Simulation summary

r2SCAN with spin-orbit coupling, by independent particles and with the shift to HSE06's gap gives LiMg6Ga2AlTe9 in Cm (gap: HSE06, wavelength: 589, thickness: 500) (remark: rough) an optical absorption coefficient at 589 nm including spin-orbit coupling of 7.02 per μm.
r2SCAN gives HfSnO4 in Cmmm (temperature: 300, grain: 20) a LTC in the direction of easiest heat flow at 300 K from the phonon Boltzmann equation at the r2SCAN level of 46.49 W/mK, a Tr(κL)/3 of the isotopically pure material at 300 K (BTE, r2SCAN functional) of 33.52 W/mK, a fractional four-phonon contribution to the inverse lifetime of heat-carrying phonons at 300 K from Boltzmann transport theory at the r2SCAN level of 3.7 %, a phonon MFP at 50% of cumulative κL at 300 K from the Boltzmann transport equation with r2SCAN of 75.0 nm, an aa component of the lattice thermal conductivity tensor at 300 K (BTE with r2SCAN force constants) of 25.27 W/mK and a b-axis lattice thermal conductivity at 300 K from the Boltzmann transport equation with r2SCAN of 26.92 W/mK.